Computed values

NiRh12Ir3 (P4/mmm) by DFT-r2SCAN -> computed band gap in the presence of spin-orbit coupling 0.00 eV